Within DFT (r2SCAN), orthorhombic Sr2Ca3Mg (Cmmm) is found to have a Sr 4d partial density of states at the Fermi level per eV per Sr atom of 1.09 and a Ca 3d partial density of states at the Fermi level per eV per Ca atom of 0.77.

Within DFT (r2SCAN), orthorhombic AgAu (Pmmn) is found to have an Ag 4d partial density of states at the Fermi level per eV per Ag atom of 0.041 and an Au 5d partial density of states at the Fermi level per eV per Au atom of 0.076.